Calculations on the initial uptake of bis(acetylacetonato)dioxomolybdenum with no inhibitor on Si(100)-(2×1), with one H on each dimer atom versus amorphous Si3N4 with 4.3 NH2 and 4.3 NH per nm² (10 Pa precursor partial pressure) with transition-state theory on rev-vdW-DF2//r2SCAN+rVV10 (no better than guessing on published processes) (remark: this method missed its lab check on sticking probabilities; first steps on ideal surfaces, not a film's selectivity; one patch of a glass that a learned potential made; the limits are for a further step that takes 1 s or no time; the slab has a lower form; this approach missed its lab check on selectivity; uptake on Si3N4 may be too low) yield a lower limit of log10 of the uptake rate on H-terminated Si over that on Si3N4 (250 °C) of -2.9, a lower limit of log10 of the uptake rate on H-terminated Si over that on Si3N4 (350 °C) of -4.4, a upper limit of log10 of the uptake rate on H-terminated Si over that on Si3N4 (250 °C) of -1.6 and a upper limit of log10 of the uptake rate on H-terminated Si over that on Si3N4 (350 °C) of -1.3.